{"formula": "KNaMg2H3F3", "sg": "R-3m", "xc": "DFT-HSE06", "calculated Eg^dir [eV]": 4.95}
{"formula": "TlSb(PO4)2", "sg": "No. 147", "xc": "DFT-r2SCAN", "atomic volume [Å³/atom]": 14.6}
{"formula": "TaSeS", "sg": "No. 164", "xc": "r²SCAN+rVV10", "remark": "the magnetic order is undecided", "magnetic moment per atom [μB/atom]": 0.25}
{"formula": "Ni3Pd3Ge2As", "sg": "No. 189", "xc": "DFT (LDA)", "formation energy from the elements [eV atom⁻¹]": -0.46}
{"formula": "Pb2NbMoSe4", "sg": "No. 25", "xc": "r²SCAN with spin-orbit coupling", "average band spin splitting at the Fermi energy calculated with r2SCAN [meV]": 52}
{"formula": "NaMg(CO3)F", "sg": "No. 174", "xc": "DFT-r2SCAN", "calculated bandgap [eV]": 5.65}
{"formula": "YPd3Pt2", "sg": "No. 191", "xc": "DFT-PBE", "atomic volume [Å³/atom]": 18.2}
{"formula": "tetragonal SiS2", "sg": "I-42d", "xc": "DD-r²SCANH", "Eg^dir − Eg (DD-r2SCANH) [eV]": 0.14}